Task: estimate the r²SCAN+D4 result for AlI2Br in C2/m.
Answer: magnetic moment per atom 0.00 Bohr magnetons per atom

Task: estimate the r²SCAN result for NbBe in Cmcm.
Answer: magnetic moment per atom 0.00 Bohr magnetons per atom

Task: estimate the r²SCAN result for BaZnTiO4 in P1.
Answer: magnetic moment per atom 0.00 Bohr magnetons per atom

Task: estimate the r²SCAN result for hexagonal tungsten bronze KW3O9 in P6/mmm.
Answer: magnetic moment per atom 0.00 Bohr magnetons per atom

Task: estimate the HSE06+D3 result for Zn3Se2Br2 in Pmc21.
Answer: magnetic moment per atom 0.00 Bohr magnetons per atom

Q: What does r²SCAN+rVV10 give for AgSbI4 in Cmcm?
A: The magnetic moment per atom is 0.00 Bohr magnetons per atom.

Q: What does r²SCAN+rVV10 give for RbZnScTe3 in Cmcm?
A: The magnetic moment per atom is 0.00 Bohr magnetons per atom.

Q: What does r²SCAN give for Mg2InB3 in P-3m1?
A: The magnetic moment per atom is 0.00 Bohr magnetons per atom.

Q: What does HSE give for Ca3Ta4O12F2 in R-3m?
A: The magnetic moment per atom is 0.00 Bohr magnetons per atom.

Q: What does r²SCAN give for Mn3Pt in P-4m2?
A: The magnetic moment per atom is 0.00 Bohr magnetons per atom.

Q: What does r²SCAN+rVV10 give for LiN in Immm (remark: the magnetic order is undecided)?
A: The magnetic moment per atom is 0.12 Bohr magnetons per atom.

Task: estimate the r²SCAN+rVV10 result for K2CN2 in C2/m.
Answer: magnetic moment per atom 0.00 Bohr magnetons per atom